Calculations on Cd5S4Se (I-4) with GGA-PBEsol yield a hole effective mass (harmonic mean over directions) of 0.243 mₑ, a VRH shear modulus G of 17.16 GPa, a polycrystalline Young's modulus (Hill) of 46.96 GPa, a second-order elastic constant C11 of 77.87 GPa and a second-order elastic constant C12 of 47.33 GPa.

With rev-vdW-DF2, we obtain for SnSiS3 (R3c, no. 161) a hole effective mass (harmonic mean over directions) of 0.389 mₑ.

Calculations on Ba4PBr5 (Immm, no. 71) with GGA-PBEsol (remark: doubtful) yield a hole effective mass (harmonic mean over directions) of 2.350 mₑ.

With GGA-PBEsol, we obtain for SrO3 (Aea2, no. 41) a hole effective mass (harmonic mean over directions) of 2.023 mₑ, a VRH shear modulus G of 18.15 GPa, a polycrystalline Young's modulus (Hill) of 49.76 GPa, a highest Γ-point phonon frequency of the simulation cell of 910.4 cm-1, a polycrystalline Poisson's ratio ν (Hill average) of 0.371 and a v_L (polycrystal) of 4.705 km/s.

Calculations on ScBi3O6 (P21/c, no. 14) with r2SCAN+rVV10 yield a hole effective mass (harmonic mean over directions) of 0.959 mₑ.

Calculations on Mg3CdSn2O8 (Pm) with TASK (remark: doubtful) yield a hole effective mass (harmonic mean over directions) of 7.866 mₑ.

Calculations on Sr2SiO4 (I4/mmm) with AM05 (remark: doubtful) yield a hole effective mass (harmonic mean over directions) of 1.153 mₑ.

Calculations on ordered Ga0.25Al0.75P0.5As0.5 (Amm2, no. 38) with GGA-PBEsol yield a hole effective mass (harmonic mean over directions) of 0.256 mₑ, a VRH shear modulus G of 43.69 GPa, a polycrystalline Young's modulus (Hill) of 110.6 GPa, a polycrystalline Poisson's ratio ν (Hill average) of 0.266, a Vickers hardness predicted by an empirical model of 6.597 GPa and a v_L (polycrystal) of 6.265 km/s.

Calculations on AsSeCl (P3m1, no. 156) with r2SCAN+D3(BJ) yield a hole effective mass (harmonic mean over directions) of 0.854 mₑ, a VRH shear modulus G of 18.69 GPa, a polycrystalline Young's modulus (Hill) of 46.79 GPa, a second-order elastic constant C11 of 91.89 GPa, a second-order elastic constant C12 of 26.07 GPa and a second-order elastic constant C13 of 12.45 GPa.

Calculations on Cd4HgTe5 (Cm) with r²SCAN yield a hole effective mass (harmonic mean over directions) of 0.161 mₑ.

With GGA-PBEsol, we obtain for In2TeS5 (P1) (remark: doubtful) a hole effective mass (harmonic mean over directions) of 1.841 mₑ.

Calculations on P2S3 (Pnma) with r2SCAN+D3(BJ) yield a hole effective mass (harmonic mean over directions) of 0.625 mₑ.

With rSCAN, we obtain for Pb6Se5Te (P-3m1, no. 164) (remark: doubtful) a hole effective mass (harmonic mean over directions) of 0.140 mₑ.

Calculations on H2HgNBr (Pmma, no. 51) with rev-vdW-DF2 yield a hole effective mass (harmonic mean over directions) of 0.753 mₑ, a VRH shear modulus G of 9.67 GPa, a polycrystalline Young's modulus (Hill) of 26.30 GPa, a highest Γ-point phonon frequency of the simulation cell of 3258 cm-1, a polycrystalline Poisson's ratio ν (Hill average) of 0.360 and a v_L (polycrystal) of 2.736 km/s.

With r2SCAN+D3(BJ), we obtain for an atomically thin sheet of YZnPS (R-3m, no. 166) (thickness of 2 layers) a hole effective mass (harmonic mean over directions) of 0.233 mₑ.

With GGA-PBEsol, we obtain for Al5GaN5P (R3) a hole effective mass (harmonic mean over directions) of 0.896 mₑ, a median ħω of optical transitions of 6.724 eV and a formation energy referenced to the R3 phases of Al6N5P and Ga6N5P of -8.610 meV/atom.

Calculations on Zn2ZrSn3O10 (Cm, no. 8) with BLYP (remark: doubtful) yield a hole effective mass (harmonic mean over directions) of 1.661 mₑ.

With DFT-LDA, we obtain for Rb3NbSeSTe2 (Cm, no. 8) a hole effective mass (harmonic mean over directions) of 0.848 mₑ and a formation energy referenced to the Fmm2 phases of Rb3NbSe2Te2 and Rb3NbS2Te2 of -0.969 meV/atom.

Calculations on an atomically thin sheet of ZrTeS4 (P2/m, no. 10) (thickness of 4 layers) with r2SCAN+D3(BJ) yield a hole effective mass (harmonic mean over directions) of 0.178 mₑ.

With mBJ, we obtain for Li5CuO4 (C2/m, no. 12) (remark: doubtful) a hole effective mass (harmonic mean over directions) of 3.958 mₑ.

Calculations on Sn2PtSe6 (P-31m, no. 162) with vdW-DF2 yield a hole effective mass (harmonic mean over directions) of 0.181 mₑ, a VRH shear modulus G of 13.73 GPa, a polycrystalline Young's modulus (Hill) of 35.05 GPa, a second-order elastic constant C11 of 90.27 GPa, a second-order elastic constant C12 of 20.91 GPa and a second-order elastic constant C13 of 12.89 GPa.

With GGA-PBEsol, we obtain for Li2MgSnSe3S (Pc, no. 7) a hole effective mass (harmonic mean over directions) of 0.570 mₑ and a formation energy referenced to the Pc phases of Li2MgSnS4 and Li2MgSnSe4 of -1.596 meV/atom.

With GGA-PBEsol, we obtain for La2NiTiO6 (P21/c, no. 14) (remark: doubtful) a hole effective mass (harmonic mean over directions) of 0.946 mₑ.

With vdW-DF, we obtain for TlNO2 (P3121, no. 152) (remark: doubtful) a hole effective mass (harmonic mean over directions) of 7.090 mₑ.